| Formula | Symmetry | Case | Method | Result |
|---|---|---|---|---|
| Ag₂HgSiTe₂Se₂ | C2 | (100)-oriented surface, top layer Ag, then Te | r2SCAN+rVV10 | change in distance of the outermost Ag atoms from the slab midplane on relaxation -1.31 angstrom |
| Mn(C₄H₄N₂)₂(SeCN)₂ | C2/m | - | r2SCAN+rVV10 | minimum carbon–hydrogen bond distance d_min 1.08 angstrom; minimum carbon–nitrogen bond distance d_min 1.18 angstrom; minimum carbon–selenium bond distance d_min 1.77 angstrom; minimum manganese–nitrogen bond distance d_min 2.12 angstrom |